First-principles data

ScGaN2 (space group P-3m1)
functional: PBEsol0
calculated band gap: 2.18 eV

Hg2Zn3Se2Te3 (space group R3m)
functional: PBEsol+U
atomic volume: 28.0 A^3/atom

Hg4CdSe4Te (space group Imm2), fixed Hg4ZnSe4Te cell
functional: DFT-r2SCAN
remark: without LO-TO splitting
top zone-centre optical mode: 186 cm⁻¹

GeSiC2 (space group R3m), -0.5% uniaxial strain along [0001]
functional: SOGGA11
atomic volume: 11.4 A^3/atom